Calculations on Tc on Ti's site in tetragonal SrTiO3 (space group I4/mcm) (net spin 2 μB at charge +1 and 3 μB at charge 0) with DD-r2SCAN + one-dimensional multiphonon theory with HSE06 coupling (remark: the carrier changes its orbital on the way; depends on the cell's size; may include a distortion of the host itself; other routes probably dominate; such values missed their lab check badly, and real capture can be far faster) yield a direct NMP electron capture cross section, 300 K, charge state +1 of 7.9e-18 cm².
With optB88-vdW//rev-vdW-DF2, we obtain for the reaction Ru(acac)2(CO)2* → Ru(acac)(CO)2* + acac* on Al-terminated RuAl(100) precovered with 1.9 CH3CH(CH2)CH3 per nm² (1.61 nm² cell, acac: acetylacetonate) (remark: the same calculation in rev-vdW-DF2 missed its lab check on clean surfaces' barriers) an activation energy (E<sub>a</sub>) relative to the adsorbed reactant state of 0.14 eV.
Calculations on V_Si near the HfO<sub>2</sub>/Si(001) interface (3.0 Å into the Si from interface 2, the lower (001) face of Si against HfO2, at a site bonded to 4 Si, Fermi level at the VBM of Si, against Si) with r²SCAN (remark: one site in one model; not converged with the cell's size; not checked against measurements) yield a formation energy of the +2 charge state of 3.90 eV.
With DD-PBE0 on HSE06 geometries, we obtain for the Y<sub>Zr</sub>-Al<sub>Zr</sub> associate in HfZrO<sub>4</sub> (space group Pc, No. 7) (polar orthorhombic phase, Hf and Zr in alternate (001) planes, charge -1, spin 1/2, about C1 symmetry, nucleus: Zr with 7 O at 2.06 to 2.25 Å, 3.6 Å from the atom with the most spin) (remark: this charge is never the stable one; the isotropic part lacks core polarization) an anisotropic component (A∥ − A<sub>iso</sub>)/2 of the ⁹¹Zr hyperfine tensor of -0.30 MHz.
With r2SCAN+rVV10//rev-vdW-DF2, we obtain for atomic O adsorbed on Al-terminated γ-TiAl(110) precovered with 13.9 N per nm² (lateral cell area: 1.37 nm²) (remark: the same calculation in rev-vdW-DF2 missed its lab check on clean surfaces; the surface itself rearranges; the layer rearranges into a lower form than its reference; an adsorbed state may be short-lived; the layer has a lower arrangement that the search missed; may include a further rebuilding of the surface; the slab's lower magnetic state isn't used) a formation energy referenced to gas-phase H<sub>2</sub>O and H<sub>2</sub> of -3.01 eV and a change in adsorption energy relative to the clean surface (positive = weaker binding) of -0.93 eV.
Calculations on the Cl-decorated V_O near the interface between Al<sub>2</sub>O<sub>3</sub> and cation-terminated In<sub>0.5</sub>Ga<sub>0.5</sub>As(001) (interface 1 (cation-terminated upper (001) face of In<sub>0.5</sub>Ga<sub>0.5</sub>As under Al<sub>2</sub>O<sub>3</sub>), 0.1 Å into In<sub>0.5</sub>Ga<sub>0.5</sub>As) with r²SCAN (remark: one site in one model; one charge is only metastable; includes a wider rearrangement of the stack; its depth differs with its charge; the same calculation in HSE06 missed its lab check) yield a thermodynamic charge transition level ε(+1/0) referenced to the In<sub>0.5</sub>Ga<sub>0.5</sub>As valence band maximum of 0.78 eV, a thermodynamic charge transition level ε(+1/-1) referenced to the In<sub>0.5</sub>Ga<sub>0.5</sub>As valence band maximum of 0.33 eV and a thermodynamic charge transition level ε(0/-1) referenced to the In<sub>0.5</sub>Ga<sub>0.5</sub>As valence band maximum of -0.11 eV.
With HSE, we obtain for Y on Hf's site next to a vacancy of O in HfO2 (space group Pca21) (charge 0, spin 1/2, on the O site with 3 Hf at a mean 2.10 Å, about C1 symmetry, nucleus: O with 3 Hf at 2.07 to 2.16 Å and 1 Y at 3.01 Å, 4.76 Å from the atom with the most spin) (remark: the electron may be partly the host's own) a ¹⁷O hyperfine coupling (A<sub>xx</sub> + A<sub>yy</sub> + A<sub>zz</sub>)/3 of -10.4 MHz, an axial component of the ¹⁷O hyperfine tensor, (A∥ − A<sub>iso</sub>)/2 of -3.32 MHz, a Voronoi spin population of the atom of 0.041 electrons, a net s-electron spin within the atom's projector augmented-wave sphere of 0.001 electrons and an integrated p spin density inside the atomic PAW sphere of 0.014 electrons.
With LAK on r2SCAN geometries, we obtain for an O atom (bonded to 1 Ga and 3 Zn; 3.70 Å from the defect) at interstitial H (charge -1; as a hydroxyl; nearest metals Ga at 2.5 Å, Zn at 2.6 Å, Zn at 2.7 Å, Zn at 2.8 Å and Ga at 2.8 Å) in amorphous gallium zinc oxide with an atomic Ga:Zn ratio of 1:2 (remark: such values missed their lab check; a learned potential made the glass; metals trap two of the electrons, and in HSE06 such forms are almost never as stable as charge +1) an electric quadrupole coupling constant C_Q of the O-17 nucleus of -2.63 MHz.
With HSE, we obtain for missing O atom near the interface of a HfO<sub>2</sub> film on Ge(001) (0.4 Å into the amorphous HfO2 from interface 1, the upper (001) face of Ge against HfO2, at a site bonded to 2 Ge + 1 Hf) (remark: one site in one model; a broken-symmetry spin state) a net magnetic moment (spin only) in charge state +2 of 0.00 Bohr magnetons, a min. Ge-Hf distance across vacancy (charge state +2) of 4.07 angstrom and a Hirshfeld spin moment of the Ge atom carrying the most spin, charge state +2 of 0.40 Bohr magnetons.
With HSE, we obtain for the Mg<sub>Ga</sub>-Ca<sub>Ga</sub> associate in alpha-GaN (charge 0, spin 1, about C1 symmetry, nucleus: Ga with 4 N at 1.93 to 1.95 Å, 5.38 Å from the atom with the most spin) a C<sub>Q</sub>(⁶⁹Ga) of 21.2 MHz, an EFG asymmetry (V<sub>xx</sub> − V<sub>yy</sub>)/V<sub>zz</sub> of 0.19, a Voronoi spin population of the atom of -0.008 electrons, a net s-electron spin within the atom's projector augmented-wave sphere of -0.006 electrons, an integrated p spin density inside the atomic PAW sphere of -0.012 electrons and an integrated d spin density inside the atomic PAW sphere of 0.009 electrons.
Calculations on the reaction SiH3N(CH3)2* → N(CH3)2* + SiH3* on Si-terminated PtSi(011) (axes b < a < c) precovered with 3.8 CH3 per nm² (lateral cell area: 1.58 nm²) with rev-vdW-DF2 (remark: this method missed its lab check on clean surfaces' barriers; any barrier to entering the layer is left out) yield an E<sub>TS</sub> relative to the gas-phase reactant of -0.66 eV.
Calculations on the C<sub>N</sub>-B<sub>Al</sub> associate in wurtzite AlN (space group P6<sub>3</sub>mc, No. 186) (charge +2, spin 1/2, about Cs symmetry, nucleus: Al with 4 N at 1.88 to 1.93 Å, 4.97 Å from the atom with the most spin, mean of 2 alike) with PBEsol on HSE06 geometries (remark: the isotropic part lacks core polarization) yield an a<sub>iso</sub>(²⁷Al) of 5.42 MHz and a b(²⁷Al) = (A<sub>∥</sub> − A<sub>iso</sub>)/2 of 0.63 MHz.
With PBEsol ΔSCF on r2SCAN+rVV10 geometries, we obtain for a C atom (in CH3In; bonded to 3 H and In) of the adsorbed product of the step InMe2* → InMe* + Me* (earlier: InMe3 dissociates at its bond to Me) on pristine TiN (100) facet (adsorbed at a surface density of 0.86 × 10¹⁴ per cm²) (remark: not checked against measurements; the program warned about the relaxation's electronic state; the product may have lower forms) an E<sub>B</sub>(C 1s) + Φ(adsorbate-free surface) − E<sub>B</sub>(C 1s, C bonded to 3 H and In in gas-phase InMe3) of -2.62 eV.
Calculations on SiH<sub>3</sub>(NiPr<sub>2</sub>) on the bare copper (100) surface (coverage 0.99 per nm², reacted: split into SiC6H16N (on Cu) and H (on Cu), 1 Si-H bond opened) with rev-vdW-DF2 (remark: the same calculation in r2SCAN+rVV10 missed its lab check; other products may be lower) yield a reactive chemisorption energy, gas-phase reference (negative = exothermic) of -1.36 eV.
With r2SCAN with HSE06 band edges + a polaron self-interaction correction, we obtain for a substitutional potassium impurity at the zinc site in tetragonal zinc tin oxide (Zn₂SnO₄) (space group P4₁22, No. 91) (Wyckoff position 4c, coordinated by 4 O at an average distance of 1.99 Å) (remark: this method missed its lab check on levels) a zero-phonon energy for electron capture at a centre of charge 0 of 2.21 eV, a reorganization energy for electron capture by the q = 0 defect of 0.71 eV, an average vibrational quantum for electron capture by a centre of charge 0 of 67 meV, a Huang–Rhys factor (lower bound) for electron capture in the 0 charge state of 10.6, a classical barrier for nonradiative electron capture in the 0 charge state of 0.79 eV and a full width at half maximum of the emission band at 300 K for electron capture at charge 0 of 0.55 eV.
With HSE06 on r2SCAN geometries, we obtain for an O atom (bonded to 2 Ga and 1 Zn at 1.84 to 1.94 Å) in amorphous gallium zinc oxide with an atomic Ga:Zn ratio of 5:1 (undefected host, quenched structure no. 5) (remark: such values missed their lab check; a learned potential made the glass) an electric quadrupole coupling constant C_Q of the O-17 nucleus of 5.79 MHz.
With r²SCAN, we obtain for the Ti<sub>Ga</sub>-Al<sub>Ga</sub> associate in β-Ga<sub>2</sub>O<sub>3</sub> (space group C2/m, No. 12) (+1 charge state, on the gallium site with 6 oxygen neighbors between 1.94 and 2.07 Å) (remark: such values missed their lab check, which had only other elements) an initial-state chemical shift of the gallium 2p binding energy for one atom 4.6 Å from the centre of the defect, referenced to the perfect lattice of 0.51 eV.
Calculations on the reaction IrCl(CO)3* → IrCl(CO)2* + CO* on Si-terminated IrSi(011) (axes b < a < c) precovered with 10.2 H per nm² (lateral cell area: 1.57 nm²) with optB88-vdW//rev-vdW-DF2 (remark: the same calculation in rev-vdW-DF2 missed its lab check on clean surfaces' barriers; the layer rearranges into a higher form than its reference, and a lower one may exist) yield an activation energy (E<sub>a</sub>) relative to the adsorbed reactant state of 0.02 eV, an E<sub>TS</sub> relative to the gas-phase reactant of -1.87 eV and a ΔE<sub>TS</sub> relative to the clean surface (gas-phase reference for both) of 0.95 eV.
With HSE, we obtain for the point defect Mo<sub>Cd</sub> in zinc-blende CdTe (space group F-43m, No. 216) (spin-polarized, total moment 2 μB at charge state +2 and 3 μB at charge state +1) (remark: such values missed their lab check) a full width at half maximum of the emission band at 0 K for electron capture at charge +2 of 0.12 eV.
With r2SCAN ΔSCF, we obtain for an O atom (neighbours In at 2.08 Å (which has 6 O), In at 2.12 Å (5 O), In at 2.14 Å (5 O)) in amorphous indium zinc oxide with an atomic In:Zn ratio of 2:1 (undefected host, quenched structure no. 4) (remark: not checked against measurements; a learned potential made the glass) a ΔBE(O 1s) relative to the O mean in the defect-free film of -0.65 eV.
With PBEsol on HSE06 geometries, we obtain for the N<sub>O</sub>-Ge<sub>Y</sub> associate in cubic Y<sub>2</sub>O<sub>3</sub> (charge +1, spin 1/2, on the Y site with 6 O at a mean 2.28 Å, about C1 symmetry, nucleus: N with 1 Ge at 1.86 Å and 3 Y at 2.54 to 2.64 Å, part of the defect and with the most spin) an a<sub>iso</sub>(¹⁴N) of 17.4 MHz, an axial part b of the ¹⁴N hyperfine interaction (A∥ = a<sub>iso</sub> + 2b) of 33.3 MHz and a Voronoi spin population of the atom of 0.765 electrons.
Calculations on the gas-phase dissociation MnCp(CO)2(OH2)⁻ (in loosely held pieces) → MnCp(CO)2⁻ + H2O with ωB97M-V//ωB97X-D3(BJ) (remark: not checked against measurements; the double hybrid and the other functionals disagree) yield an energy change on dissociation at 0 K of 0.41 eV.
Calculations on the reaction Cu(hfac)2* → Cu(hfac)* + hfac* on Al/Cu-terminated θ-CuAl2(101) (hfac: hexafluoroacetylacetonate) with RPBE//rev-vdW-DF2 (remark: a bond is so stretched that an adsorbate may be little more than its pieces; the program warned about an electronic state; it probably has a faster way to split; no saddle was found on the path; further bonds break past the saddle) yield an E<sub>max</sub>(proposed path) − E(adsorbed reactant) of 0.19 eV.
With RPBE//rev-vdW-DF2, we obtain for the reaction SiClCH3* → SiCH3* + Cl* on Mo/Si-terminated tetragonal MoSi2(110) an activation energy (E<sub>a</sub>) relative to the adsorbed reactant state of 0.02 eV.
With r²SCAN, we obtain for LiF (space group Fm-3m, No. 225) (tensile loading in the [110] direction, uniaxial stress state) (remark: past the first instability in r2SCAN) a true tensile stress at 30% strain of 14.8 GPa, a true tensile stress at 32.5% strain of 14.6 GPa and a true tensile stress at 35% strain of 14.4 GPa.
Calculations on an O atom (bonded to 1 Ga and 3 Zn; 2.86 Å from the defect) at an O vacancy holding one H (charge +1; as H on metal; the missing O was bonded to 1 Ga and 2 Zn; nearest metals Zn at 1.7 Å, Zn at 1.9 Å, Ga at 2.4 Å, Zn at 2.8 Å and Zn at 2.8 Å) in amorphous Ga-Zn oxide (Ga:Zn = 1:5) with HSE06 on r2SCAN geometries (remark: such values missed their lab check; a learned potential made the glass) yield an electric quadrupole coupling constant C_Q of the O-17 nucleus of -3.33 MHz.
Calculations on the gas-phase ligand exchange BHCl2 + BH3 → BH2Cl + BH2Cl with r2SCAN-D4//ωB97X-D3(BJ) (remark: not checked against measurements) yield a Δ<sub>r</sub>H(298 K) of -8.9 kJ mol⁻¹.
Calculations on an In atom (bonded to 5 O at 2.12 to 2.27 Å) in amorphous In-Ga oxide (In:Ga = 3:1) (defect-free, quenched sample 6) with r²SCAN (remark: such values missed their lab check, which had only other elements; a learned potential made the glass) yield an indium-115 quadrupolar coupling C_Q of -111 MHz and an electric-field-gradient (EFG) asymmetry η of 0.51.
With HSE06 on r2SCAN geometries, we obtain for a Ga atom (bonded to 4 O; 2.94 Å from the defect) at an O vacancy (charge +2; the missing O was bonded to 1 In, 1 Ga and 2 Zn; nearest metals Zn at 2.1 Å, Zn at 2.3 Å, Ga at 2.3 Å, In at 2.6 Å and Ga at 2.9 Å) in amorphous oxide with a metal composition of In:Ga:Zn = 1:1:4 (remark: such values missed their lab check; a learned potential made the glass) a ⁷¹Ga C_Q of -13.1 MHz.
Calculations on an ordered monolayer of the amine C4H11N (R-NH2 → RNH2*, R = butyl) on bare rutile SnO2(110) (2.33 molecules per nm², 1 per cell) with rev-vdW-DF2 (remark: this kind of calculation missed its lab check; sensitive to the slab's thickness; such changes were mostly too negative) yield a surface-dipole contribution to the work function change on coating (vacuum-level step, no band bending) of -2.04 eV.
Calculations on the Al-N pair (Al on Rh's site and interstitial N) in Rh (space group Fm-3m, No. 225) (supercell with 108 lattice sites) with PBEsol on rescaled r2SCAN geometries (remark: not checked against measurements; only an order of magnitude, with no vibrational entropy) yield a common logarithm of the equilibrium pair formation constant at 100 °C (pairs over the product of unbound solutes, each normalised per host atom, at infinite dilution) of 2.8 and a common logarithm of the equilibrium pair formation constant at 400 °C (pairs over the product of unbound solutes, each normalised per host atom, at infinite dilution) of 2.2.
Calculations on an O atom (bonded to 3 In and 1 Ga at 1.89 to 2.36 Å) in amorphous In-Ga oxide (In:Ga = 1:2) (defect-free, quenched sample 4) with r²SCAN (remark: such values missed their lab check; a learned potential made the glass; the sign means little, as η is near 1) yield an electric quadrupole coupling constant C_Q of the O-17 nucleus of -2.94 MHz and an electric-field-gradient (EFG) asymmetry η of 0.99.